bixbyite scandia, point defect C_{i} | r2SCAN (remark: the spin is unsure; a lower state may be missing; this charge state isn't settled) | C site-projected magnetic moment inside the PAW augmentation sphere, defect charge +1 0.34 Bohr magnetons | C site-projected magnetic moment inside the PAW augmentation sphere, defect charge -1 0.28 Bohr magnetons